First-principles data

AsTe2 (C2/m), -2% uniaxial strain along [100] | rev-vdW-DF2 | mean atomic volume: 30.6 Å³ per atom
Cu6NiZn (P4/mmm), (001) biaxial strain, ε = -0.75% | DFT (PBEsol) | mean atomic volume: 11.4 Å³ per atom
LaP2Pt2Sr (P-3m1) | MS-PBEl | mean atomic volume: 21.7 Å³ per atom
YbH4P2 (I41/amd) | r2SCAN meta-GGA | mean atomic volume: 16.0 Å³ per atom
Co3Ru2 (P4/mmm) | DFT (PBEsol) | mean atomic volume: 11.5 Å³ per atom
BiCa2CdP (Cmc21), under uniaxial strain of -0.75% in the [100] direction | r2SCAN meta-GGA | mean atomic volume: 27.1 Å³ per atom
AgCu4Pt2Ru (R-3m), (11-20) biaxial strain, ε = +1% | PET-OMat-S (machine-learned potential) | mean atomic volume: 13.9 Å³ per atom
Au4Si (I4/m) | PET-OMAD-S (machine-learned potential) | mean atomic volume: 16.6 Å³ per atom